Calculated properties

| Crystal | Space group | Method | Energy of formation [eV per atom] |
|---|---|---|---|
| Hg2In3 | R-3m | r2SCAN | -0.02 |